Calculated properties

| Crystal | Space group | System | Theory | Remark | Result |
|---|---|---|---|---|---|
| ScAl | Pm3̄m, cubic | Au substituting for Sc, rich limits set by the pure elements or spontaneous vacancies, ignoring other compounds | r²SCAN | not checked against measurements | solution energy (Sc-rich, Au from bulk Au) 0.41 eV; solution energy (Al-rich, Au from bulk Au) -0.58 eV |
| ZrB₂ | P6/mmm, hexagonal | O bound to the B vacancy, O next to 1 B, including the vacancy's formation, O taken from O2 gas, removed B referred to the pure element | PBEsol on rescaled r2SCAN geometries | not checked against measurements | solution energy (without zero-point energy) 1.47 eV; solution energy (with zero-point energy from r2SCAN) 1.52 eV |
| Ti₂N | P4₂/mnm, tetragonal | Sb substituting for N, rich limits set by the pure elements or spontaneous vacancies, ignoring other compounds | PBEsol on r2SCAN geometries | not checked against measurements | solution energy (Ti-rich, Sb from bulk Sb) 4.67 eV; solution energy (N-rich, Sb from bulk Sb) 9.09 eV |
| interstitial Ti in amorphous Si₂N₂O | - | charge 0, mean over cells' lowest sites | r²SCAN | not checked against measurements; a learned potential made the glass; the guest binds to a flaw of the glass in some cells; the glass settled further in some cells | solution energy (against bulk Ti) -0.39 eV; solution energy (against a free Ti atom) -5.04 eV |
| vitreous HfO₂ | - | one triplet O2 molecule, at one cell's lowest site, centred 2.48 Å from the nearest atom of the undisturbed glass, closest contact O to Hf 2.45 Å | PBE0-D3(BJ) on r2SCAN+rVV10 geometries | not checked against measurements; a learned potential made the glass; the search can miss sites where the gas takes an electron or reacts | solution energy (from the free gas, negative if bound) 0.67 eV |
| single Ir interstitial in H-free a-SiOC containing 9% C | - | charge +2, Fermi level at mid-gap, mean over cells' lowest sites | DD-PBE0 on r2SCAN geometries | not checked against measurements; the glass is a bond-switching model | solution energy (against a free Ir atom) -0.59 eV |
| TiSi2 | Cmcm | interstitial Os | RPBE on r2SCAN geometries | not checked against measurements | solution energy (against bulk Os) 1.41 eV |
| vitreous Nb₂O₅ | - | one triplet O2 molecule, at one cell's lowest site, centred 2.36 Å from the nearest atom of the undisturbed glass, closest contact O to O 2.69 Å | PBE0-D3(BJ) on r2SCAN+rVV10 geometries | not checked against measurements; a learned potential made the glass; the search can miss sites where the gas takes an electron or reacts | solution energy (from the free gas, negative if bound) 0.02 eV |
| an extra La atom in amorphous Si4O5N2 | - | charge +2, Fermi level at mid-gap, mean over cells' lowest sites | DD-PBE0 on r2SCAN geometries | not checked against measurements; a learned potential made the glass; charge or spin leaves the guest in some cells | solution energy (against a free La atom) -5.34 eV |
| Hf | P63/mmc | Ag on Hf's site | RPBE on r2SCAN geometries | not checked against measurements | solution energy (against bulk Ag) 0.33 eV |
| Ti₂AlC | P6₃/mmc, hexagonal | Be at an interstitial site | PBEsol on r2SCAN geometries | not checked against measurements | solution energy (against bulk Be) 0.36 eV |
| Pt | Fm3̄m, cubic | I at an interstitial site, most stable site, I next to 9 Pt, host Pt displaced off the lattice sites, I taken from HI with release of H2 | r²SCAN | not checked against measurements; run without spin, though r2SCAN would give the crystal moments; the small cell strains the interstitial, raising its energy | solution energy (without zero-point energy) 7.52 eV; solution energy (with zero-point energy) 7.55 eV |